formula; space group; method; net moment [μB per atom]
MnRb2Cl6; Fm-3m; r2SCAN+U+rVV10; 0.00